Simulation summary

Crystal; Symmetry; System; Theory; net spin moment [μ_B/atom]
Pt₄NiAg; P4/mmm; antiferromagnetic order between adjacent (001) planes; BEEF-vdW; 0.00
La2Ni2O5; C2/c; -; HSE06; 0.22
erbium monophosphide; P6₃/mmc; -; r²SCAN; 1.49
MgTaCo2; Fm-3m; -; MS1; 0.26